amorphous InGaZnO4 with a low mass density of 5.24 g cm⁻³, O atom (bonded to 1 In, 1 Ga and 1 Zn at 1.82 to 2.17 Å), pristine, quenched model 1; r²SCAN (remark: such values missed their lab check; a learned potential made the glass); quadrupole coupling C_Q of ¹⁷O 4.84 MHz; field-gradient asymmetry η 0.63